First-principles data

The recoil ejection of HfF from the surface of monoclinic HfO$_{2}$ ($\bar{1}$11) slab, initially bare and then modified by exchanging O for 2 F (3.1 per nm²) (16.55 eV recoil along the outward surface normal applied to HfF as a unit, bridging ligands included, 4 Hf-O, 2 Hf-F and 1 F-Hf surface bonds, Hf 1.78 Å beneath the topmost atom, 1.31 nm² supercell, T = 0 K, single MD trajectory, fragment taken as the kicked atoms with any ligands carried along, less any that detached) was studied in r2SCAN molecular dynamics (remark: may be off, as the trajectory didn't conserve energy well), where its rise of the departing fragment (at 150.43 fs) equals 3.51 Å, its rise of the departing fragment (at 206.83 fs) equals 4.01 Å and its rise of the departing fragment (at 281.67 fs) equals 4.52 Å.